Simulation summary

trigonal Al2S2Se3Zn2 in P-3m1, trigonal; r²SCAN+D3(BJ); elastic tensor component C33 56.30 GPa; elastic tensor component C44 13.43 GPa; Poisson's ratio from the Hill-averaged bulk and shear moduli 0.267